B3LYP-D4/C-PCM gives the second transition state in the aqueous cleavage of the Si-H bond of Si(GeH3)2(SiH3)-H (a cluster model of SiGe) by HF (3 further explicit waters, etchant at 1 mol/L, associative path; at this point: Si-H breaks and H transfer) a r(Si–H_leaving) of 1.836 Å and a magnitude of the unstable-mode frequency of 712 cm^-1.
rev-vdW-DF2//r2SCAN+rVV10 gives the reaction MoF6 → MoF5* + F* on Ru(0001), with a quarter layer of O in hcp hollows (2×2) (1.01 nm² cell) (remark: r2SCAN+rVV10 missed its lab check on barriers) an activation energy Ea referenced to the adsorbed state of 0.04 eV and a transition-state energy relative to the separated reactants of -0.62 eV.
DFT (r2SCAN) predicts that aluminum at the Σ5 [001](210) symmetrical tilt grain boundary in fcc iridium (substituting for Ir, 3.03 solute atoms per nm²) has a minimum Al–Ir separation of 2.38 Å, a QTAIM (Bader) atomic charge of the Al solute of 2.26 e and a dilation normal to the GB plane relative to the clean GB of -0.08 Å.
r2SCAN+rVV10 predicts that the etch step (*O)2SiF2 + CHF3(g) → (*O)SiF3 + *OCHF2 (CHF3 breaking the Si-O back bond) on geminal-silanol-terminated α-quartz SiO2(0001) (9.7 OH nm⁻²) (1.44 nm² cell) has a newly formed Si–F bond distance in the product state of 1.58 Å and a newly formed O–C bond distance in the product state of 1.35 Å.
binary-encounter-Bethe (BEB) theory on Hartree-Fock orbitals with an ωB97M-V threshold gives gaseous SiH2(OiPr) (name: dihydrido(isopropoxo)silicon) (remark: not checked against measurements) a Maxwellian electron-impact ionization rate coefficient at Te = 2 eV of 4.4e-16 m³/s, a Maxwellian electron-impact ionization rate coefficient at Te = 3 eV of 2.8e-15 m³/s, a Maxwellian electron-impact ionization rate coefficient at Te = 5 eV of 1.7e-14 m³/s and a Maxwellian electron-impact ionization rate coefficient at Te = 10 eV of 8.7e-14 m³/s.
ωB97X-D3(BJ) gives gaseous CH3Cl (name: chloromethane) a r(C-H) (center to ligand) of 1.088 Å, a C–Cl distance of 1.777 Å, a Cl-C-H bond angle of 109 ° and a hydrogen–carbon–hydrogen angle of 110 °.
r2SCAN + Landauer transport predicts that Cu_Ni substitution at the Σ3 (112)[1-10] STGB in CsCl-type NiAl (2.49 solute atoms per nm²) (remark: this method missed its lab check on pure metals' clean boundaries; may not be converged) has a ΔγGB (specific resistance change from the clean GB) of 0.011 fΩ m², an AR of 0.302 fΩ m², an average reflection probability R of 24.0 % and an area-normalised Landauer conductance, G/A of 0.7958 ×10¹⁵ S/m².
DFT (r2SCAN) predicts that an O atom (bonded to 2 In and 2 Zn; 3.96 Å from the defect) at an O vacancy (charge 0; the missing O was bonded to 1 In and 3 Zn; nearest metals In at 1.5 Å, Zn at 2.0 Å, Zn at 2.1 Å, Zn at 2.2 Å and Ga at 3.9 Å) in InGaZnO4 in the amorphous state (remark: not checked against measurements; a learned potential made the glass; with the core hole its sign may differ) has an initial-state O 1s core-level binding energy shift relative to the O average in the defect-free film of -0.56 eV and a change in the atom's initial-state O 1s binding energy on introducing the defect of -0.01 eV.
DFT (r2SCAN) predicts that N on O's site in cubic Y2O3 in Ia-3 (charge -1, atom: Y with 1 N at 2.23 Å and 5 O at 2.26 to 2.38 Å, 2.2 Å from the defect) has a net Bader charge on Y in the ground state of 2.13 e and a Bader charge difference Δq of Y (defective minus pristine crystal) of -0.07 e.
r2SCAN ΔSCF on r2SCAN+rVV10 geometries gives a Ga atom (bonded to C, and to O of the surface) of intact adsorbed GaMe on hydroxylated α-Al2O3(0001) termination with 15.3 μ-OH/nm² (coverage 0.73 per nm²) (remark: not checked against measurements) a core-level Ga 2p3/2 binding-energy shift (relative to Ga bonded to C in gaseous GaMe) of -2.77 eV, an initial-state part of the Ga 2p3/2 shift (relative to Ga bonded to C in gaseous GaMe) of -1.21 eV and a final-state (screening) part of the Ga 2p3/2 shift (relative to Ga bonded to C in gaseous GaMe) of -1.56 eV.
HSE06-D3(BJ)//r2SCAN+rVV10 predicts that the etch step (*Si)2SiBr2 + Br2(g) → (*Si)SiBr3 + *SiBr (Br2 breaking the Si-Si back bond; once the site has reacted with 1 HBr) on Si(111) with one H bonded to every outermost Si atom (1.15 nm² cell) (remark: not checked against measurements) has an energy of adsorption before the reaction step (negative if bound) of -0.41 eV and a reaction energy ΔE = E(product) − E(separated reactants), most favorable site found of -1.03 eV.
rev-vdW-DF2 predicts that Mo8P5 in Pm has an ω_max (no LO–TO splitting) of 501 cm^-1, a zero-point vibrational energy of 0.046 eV atom⁻¹ and a molar vibrational entropy at 298 K (per mole of formula units) of 325.3 J/(mol K).
ωB97M-V//ωB97X-D3(BJ) predicts that gaseous ScH2(OH) (name: dihydrido(hydroxo)scandium) has a Sc 3d character of the excess-electron orbital in the relaxed anion of 42 %, a Sc 4s character of the excess-electron orbital in the relaxed anion of 26 %, a portion of the geometry-optimised anion's extra-electron orbital falling outside the shells occupied in the free atoms of 29 % and a r_rms of the extra electron's orbital in the relaxed anion of 2.2 Å.
CCSD(T)//ωB97X-D3(BJ) predicts that the gas-phase oxidative addition IrCp(CO) + CH4 → IrH(CH3)Cp(CO) (remark: the same calculation in ωB97M-V missed its lab check on transition metals' reaction enthalpies; strong spin-orbit coupling is left out) has a ΔH of reaction at 298 K of -175.8 kJ/mol.
hybrid DFT (HSE06) gives a V_O-C_O pair in o-HfO2 in Pca21 (in its lowest form at each charge) (remark: not checked against measurements) a change in charged-state formation energy at EF = VBM, q = -4, hydrostatic ΔV/V = -1.5% of 232 meV, a change in charged-state formation energy at EF = VBM, q = -4, hydrostatic ΔV/V = +1.5% of -223 meV, a ΔE_form (-2% biaxial strain, (001) plane, q = -4, EF at VBM) of 82 meV, a ΔE_form (+2% biaxial strain, (001) plane, q = -4, EF at VBM) of -280 meV, a change in defect formation energy at -1% strain under uniaxial stress along [100], charge state -4, Fermi level at the VBM of -107 meV and a change in defect formation energy at +1% strain under uniaxial stress along [100], charge state -4, Fermi level at the VBM of 83 meV.
DFT (r2SCAN) gives a Zn atom (bonded to 4 O at 1.90 to 2.00 Å) in amorphous In-Ga-Zn-O (In:Ga:Zn = 1:2:1) (defect-free, quenched sample 2) (remark: such values missed their lab check; a learned potential made the glass) a zinc-67 quadrupolar coupling C_Q of -19.6 MHz and a η (EFG) of 0.16.